Calculated properties

Compound & Method & Precursor complex binding energy [kJ mol⁻¹] & Insertion barrier height [kJ mol⁻¹] & Energy of reaction [kJ mol⁻¹] \\
\hline
SiH$_{2}$ insertion step at the H$_{3}$Si–PH$_{2}$ bond & ωB97M-V (PySCF, def2-TZVPD) & 95.80 & -8.75 & -218.62 \\
AlH insertion step at the H$_{3}$Si–PH$_{2}$ bond & r2SCAN (PySCF) & 51.01 & 1.15 & -168.00 \\
the insertion of AlF into H3Ge-F & CCSD(T) (PySCF, jul-cc-pV(D+d)Z) & 26.52 & 25.19 & -186.77 \\
AlH insertion step at the H$_{3}$Ge–OH bond & MP2 (PySCF) & 53.04 & -23.62 & -268.50 \\
SiHF insertion step at the H$_{3}$Sn–PH$_{2}$ bond & ωB97M-V (PySCF) & 52.77 & -7.38 & -184.53 \\
the insertion of AlF into H3Si-NH2 & CCSD(T) at the basis limit & 23.77 & 71.91 & -107.95 \\
SnI(SH) insertion step at the H$_{3}$Sn–OH bond & ωB97M-V (Psi4, def2-TZVPD) & 87.43 & 13.76 & -50.37 \\
AlCl insertion step at the H$_{3}$Si–OH bond & CCSD(T) at the basis limit & 30.83 & 42.94 & -121.95 \\